Simulation summary

DFT-r2SCAN gives AgTiMoO₆ (No. 1) (remark: without LO-TO splitting) a highest Γ-point phonon frequency of 822 cm⁻¹. DFT-r2SCAN predicts that Ba(ClO3)2·H2O (C2/c) has a per-axis rms displacement of Ba atoms from equilibrium at 0 K of 0.041 Å, a per-axis rms displacement of H atoms from equilibrium at 0 K of 0.158 Å, a per-axis rms displacement of Cl atoms from equilibrium at 0 K of 0.051 Å and a per-axis rms displacement of O atoms from equilibrium at 0 K of 0.076 Å. r2SCAN + spin-orbit coupling gives Ag₃TaTe₄ (No. 215) a Seebeck coefficient S (undoped, DOS scattering, 900 K) of 661 μV/K. r2SCAN+U+rVV10 and HSE06 gives Co(NH₃)₂Cl₂ (No. 12) a clamped-ion dielectric permittivity ε(∞) of 2.90, an ionic dielectric constant ε_ion of 2.23, a n of 1.70, a refractive index anisotropy (Δn) of 0.091, a R (below Eg) of 0.067 and an electronic polarizability of 10.8 Å³ per formula unit. DFT-r2SCAN predicts that PbSb2O6-type SrSb₂O₆ (No. 162) has a maximum phonon frequency of 693 cm⁻¹, a highest LO phonon frequency at Γ of 693 cm⁻¹, a phonon band centre of 377 cm⁻¹, an equivalent Debye temperature for the first phonon frequency moment of 724 K, a largest phonon band gap of 97 cm⁻¹ and a phonon zero-point energy EZP of 70.2 meV atom⁻¹. DFT-r2SCAN predicts that YCuS₂ (No. 156) has a per-axis rms displacement of Y atoms from equilibrium at 0 K of 0.040 Å, a per-axis rms displacement of Cu atoms from equilibrium at 0 K of 0.053 Å and a per-axis rms displacement of S atoms from equilibrium at 0 K of 0.049 Å. r2SCAN+rVV10 predicts that AgAlSe2 (P-4m2) has a mean Ag on-site force constant of 53 N/m, a mean Al on-site force constant of 162 N/m and a mean Se on-site force constant of 137 N/m. DFT-r2SCAN gives LaAgSb₂ (No. 129) a maximum phonon energy of 19 meV. HSE06 + spin-orbit coupling predicts that holes in Ag2In2SiSe6 (Cc) has a thermopower at 300 K for a doping level of 1e+18 cm⁻³ of 506 μV/K, a thermopower at 300 K for a doping level of 1e+19 cm⁻³ of 312 μV/K, a thermopower at 300 K for a doping level of 1e+20 cm⁻³ of 152 μV/K and a thermopower at 300 K for a doping level of 1e+21 cm⁻³ of 68 μV/K. r2SCAN + spin-orbit coupling predicts that electrons in ThNI (P4/nmm) has a peak τ-scaled power factor σS²/τ at 300 K of 5.4 ×10¹⁰ W/(m K² s), a peak τ-scaled power factor σS²/τ at 600 K of 11 ×10¹⁰ W/(m K² s) and a peak τ-scaled power factor σS²/τ at 900 K of 19 ×10¹⁰ W/(m K² s). DFT-r2SCAN predicts that SrAlON (No. 29) (T/K = 300) has an intragranular κ_lat along the a axis (grain size 100 nm) of 2.9 W m⁻¹ K⁻¹, a lattice thermal conductivity along the b axis within a single 100 nm grain of 2.0 W m⁻¹ K⁻¹ and a lattice thermal conductivity along the c axis within a single 100 nm grain of 3.6 W m⁻¹ K⁻¹. r2SCAN+rVV10 gives CdGaSbS (R3m) (at 600 K) a 50% thermal conductivity accumulation frequency of 35 cm⁻¹ and a 90% thermal conductivity accumulation frequency of 78 cm⁻¹.